PBEsol run on In3Al4Sb7 (R3m) finished: lowest zone-centre optic mode frequency (negative when imaginary) = 22.95 cm⁻¹